DFT results

| compound | symmetry | theory | result |
|---|---|---|---|
| rhombohedral BaCa6O(AsO4)4 | R-3m, rhombohedral | DFT (r2SCAN) | number of 5p electrons per barium atom in filled states 5.9; VBM-referenced center of mass of the occupied Ba 5p partial DOS -11.41 eV; number of 4s electrons per arsenic atom in filled states 0.5; VBM-referenced center of mass of the occupied As 4s partial DOS -8.94 eV; number of 4p electrons per arsenic atom in filled states 1.2; VBM-referenced center of mass of the occupied As 4p partial DOS -5.54 eV |
| tetragonal SmMg2H7 | P41212, tetragonal | DFT (r2SCAN) | number of 5d electrons per samarium atom in filled states 2.2; VBM-referenced center of mass of the occupied Sm 5d partial DOS -2.62 eV; number of 1s electrons per hydrogen atom in filled states 1.4; VBM-referenced center of mass of the occupied H 1s partial DOS -2.84 eV |
| triclinic C12H12CuN8 | P-1, triclinic | r²SCAN+rVV10 | number of 3d electrons per copper atom in filled states 9.3; VBM-referenced center of mass of the occupied Cu 3d partial DOS -2.32 eV; number of 2p electrons per carbon atom in filled states 2.7; VBM-referenced center of mass of the occupied C 2p partial DOS -5.86 eV; number of 2p electrons per nitrogen atom in filled states 3.3; VBM-referenced center of mass of the occupied N 2p partial DOS -5.04 eV |
| orthorhombic Eu(OH)At | Pnma, orthorhombic | DFT (r2SCAN) | number of 5d electrons per europium atom in filled states 0.9; VBM-referenced center of mass of the occupied Eu 5d partial DOS -5.08 eV; number of 4f electrons per europium atom in filled states 7.0; VBM-referenced center of mass of the occupied Eu 4f partial DOS -0.13 eV; number of 2p electrons per oxygen atom in filled states 4.9; VBM-referenced center of mass of the occupied O 2p partial DOS -6.20 eV |
| trigonal CsNaPbCl6 | P312, trigonal | r²SCAN+rVV10 | number of 5p electrons per cesium atom in filled states 6.0; VBM-referenced center of mass of the occupied Cs 5p partial DOS -5.57 eV; number of 6s electrons per lead atom in filled states 1.3; VBM-referenced center of mass of the occupied Pb 6s partial DOS -7.40 eV; number of 6p electrons per lead atom in filled states 1.6; number of 3p electrons per chlorine atom in filled states 5.5 |
| tetragonal Lu2CuO4 | I4/mmm, tetragonal | r²SCAN+U | number of 2p electrons per oxygen atom in filled states 5.0; VBM-referenced center of mass of the occupied O 2p partial DOS -2.61 eV |
| Fe2Rh4GaAl | P4/mmm | DFT (r2SCAN) | number of 4p electrons per gallium atom in filled states 2.4; mean energy of the filled gallium 4p states measured from the Fermi level -4.53 eV; number of 3p electrons per aluminum atom in filled states 2.3; mean energy of the filled aluminum 3p states measured from the Fermi level -4.47 eV |
| orthorhombic TlZnAlF6 | Imma, orthorhombic | DFT (r2SCAN) | number of 6s electrons per thallium atom in filled states 1.9; VBM-referenced center of mass of the occupied Tl 6s partial DOS -2.03 eV; number of 6p electrons per thallium atom in filled states 0.3; VBM-referenced center of mass of the occupied Tl 6p partial DOS -2.96 eV; number of 3d electrons per zinc atom in filled states 10; VBM-referenced center of mass of the occupied Zn 3d partial DOS -2.78 eV |
| NiAgSb2 | P-3m1 | DFT (r2SCAN) | number of 3d electrons per nickel atom in filled states 8.9; mean energy of the filled nickel 3d states measured from the Fermi level -2.23 eV; number of 4d electrons per silver atom in filled states 9.8; mean energy of the filled silver 4d states measured from the Fermi level -5.15 eV; number of 5s electrons per antimony atom in filled states 1.8; mean energy of the filled antimony 5s states measured from the Fermi level -9.61 eV |
| hexagonal WO3 | P6/mmm, hexagonal | DFT (r2SCAN) | number of 5d electrons per tungsten atom in filled states 3.0; VBM-referenced center of mass of the occupied W 5d partial DOS -4.59 eV; number of 2p electrons per oxygen atom in filled states 4.8; VBM-referenced center of mass of the occupied O 2p partial DOS -2.85 eV |
| half-Heusler MnPtSn | F-43m, cubic | DFT (r2SCAN) | number of 3d electrons per manganese atom in filled states 5.5; mean energy of the filled manganese 3d states measured from the Fermi level -2.99 eV; number of 5d electrons per platinum atom in filled states 9.1; mean energy of the filled platinum 5d states measured from the Fermi level -3.71 eV; number of 5s electrons per tin atom in filled states 1.5; mean energy of the filled tin 5s states measured from the Fermi level -7.63 eV |
| MnNi3Zn2 | P4/mmm | DFT (r2SCAN) | number of 3d electrons per manganese atom in filled states 5.7; mean energy of the filled manganese 3d states measured from the Fermi level -2.85 eV; number of 3d electrons per nickel atom in filled states 9.0; mean energy of the filled nickel 3d states measured from the Fermi level -2.19 eV; number of 3d electrons per zinc atom in filled states 10; mean energy of the filled zinc 3d states measured from the Fermi level -7.45 eV |
| CuAlIBr3 | P1 | r²SCAN+rVV10 | number of 3d electrons per copper atom in filled states 9.9; VBM-referenced center of mass of the occupied Cu 3d partial DOS -0.56 eV; number of 3p electrons per aluminum atom in filled states 1.6; number of 5p electrons per iodine atom in filled states 5.3; VBM-referenced center of mass of the occupied I 5p partial DOS -2.56 eV; number of 4p electrons per bromine atom in filled states 5.4 |
| monoclinic Tl2Ge2Se5 | C2/c, monoclinic | r²SCAN+rVV10 | number of 6s electrons per thallium atom in filled states 1.9; VBM-referenced center of mass of the occupied Tl 6s partial DOS -4.15 eV; number of 6p electrons per thallium atom in filled states 1.0; number of 4s electrons per germanium atom in filled states 1.3; VBM-referenced center of mass of the occupied Ge 4s partial DOS -9.66 eV; number of 4p electrons per germanium atom in filled states 2.3 |
| orthorhombic MnRhSi | Ima2, orthorhombic | DFT (r2SCAN) | number of 3d electrons per manganese atom in filled states 5.6; mean energy of the filled manganese 3d states measured from the Fermi level -3.11 eV; number of 4d electrons per rhodium atom in filled states 8.4; mean energy of the filled rhodium 4d states measured from the Fermi level -3.37 eV; number of 3p electrons per silicon atom in filled states 3.0; mean energy of the filled silicon 3p states measured from the Fermi level -4.24 eV |
| monoclinic K2LiPaO4 | P2/m, monoclinic | DFT (r2SCAN) | number of 3p electrons per potassium atom in filled states 5.9; VBM-referenced center of mass of the occupied K 3p partial DOS -12.76 eV; number of 6d electrons per protactinium atom in filled states 1.7; VBM-referenced center of mass of the occupied Pa 6d partial DOS -2.75 eV; number of 5f electrons per protactinium atom in filled states 1.6; VBM-referenced center of mass of the occupied Pa 5f partial DOS -1.44 eV |
| triclinic C16H11NO2 | P-1, triclinic | r²SCAN+rVV10 | number of 2p electrons per nitrogen atom in filled states 3.6; VBM-referenced center of mass of the occupied N 2p partial DOS -4.41 eV |
| orthorhombic SrCaPt | Pnma, orthorhombic | DFT (r2SCAN) | number of 5d electrons per platinum atom in filled states 9.6; mean energy of the filled platinum 5d states measured from the Fermi level -2.94 eV |
| trigonal RbMn2PuBr8 | P-3, trigonal | r²SCAN+U | number of 4p electrons per rubidium atom in filled states 6.0; VBM-referenced center of mass of the occupied Rb 4p partial DOS -10.08 eV; number of 3d electrons per manganese atom in filled states 5.2; VBM-referenced center of mass of the occupied Mn 3d partial DOS -3.32 eV; number of 6d electrons per plutonium atom in filled states 1.8; number of 5f electrons per plutonium atom in filled states 5.3 |
| cubic Ti6PtGa | Pm-3, cubic | DFT (r2SCAN) | number of 4p electrons per gallium atom in filled states 2.8; mean energy of the filled gallium 4p states measured from the Fermi level -2.42 eV |
| monoclinic Pt6Ge5 | P21/m, monoclinic | DFT (r2SCAN) | number of 5d electrons per platinum atom in filled states 9.0; mean energy of the filled platinum 5d states measured from the Fermi level -3.95 eV; number of 4s electrons per germanium atom in filled states 1.5; mean energy of the filled germanium 4s states measured from the Fermi level -9.45 eV; number of 4p electrons per germanium atom in filled states 2.7; mean energy of the filled germanium 4p states measured from the Fermi level -4.55 eV |
| Rb3Pr2NdO6 | C2/m | DFT (r2SCAN) | number of 2p electrons per oxygen atom in filled states 5.0; VBM-referenced center of mass of the occupied O 2p partial DOS -0.84 eV |
| orthorhombic Pt13Zn3 | Amm2, orthorhombic | DFT (r2SCAN) | number of 5d electrons per platinum atom in filled states 9.0; mean energy of the filled platinum 5d states measured from the Fermi level -3.31 eV; number of 3d electrons per zinc atom in filled states 10; mean energy of the filled zinc 3d states measured from the Fermi level -7.19 eV |
| tetragonal Rb8Au5Br | I-4, tetragonal | DFT (r2SCAN) | number of 4p electrons per rubidium atom in filled states 6.0; mean energy of the filled rubidium 4p states measured from the Fermi level -13.25 eV; number of 5d electrons per gold atom in filled states 9.9; mean energy of the filled gold 5d states measured from the Fermi level -4.24 eV; number of 4p electrons per bromine atom in filled states 5.8; mean energy of the filled bromine 4p states measured from the Fermi level -5.02 eV |